Calculated properties

ωB97M-V//ωB97X-D3(BJ) predicts that gaseous SbH2(SH) (name: dihydrido(sulfanyl)antimony) has a Sb 5p character of the excess-electron orbital in the relaxed anion of 64 %, a S 3p character of the excess-electron orbital in the relaxed anion of 30 %, a proportion of the added electron's orbital lying outside the occupied shells of the free atoms at the optimized anion geometry of 4 % and an RMS radius of the excess-electron orbital in the relaxed anion of 2.5 Å.
ωB97M-V//ωB97X-D3(BJ) predicts that gaseous Sb(NMe2)3 (name: tris(dimethylamido)antimony) (remark: the ion is at best metastable) has a Sb 5p character of the excess-electron orbital in the relaxed anion of 62 %, a N 2p character of the excess-electron orbital in the relaxed anion of 24 %, a proportion of the added electron's orbital lying outside the occupied shells of the free atoms at the optimized anion geometry of 5 % and an RMS radius of the excess-electron orbital in the relaxed anion of 2.3 Å.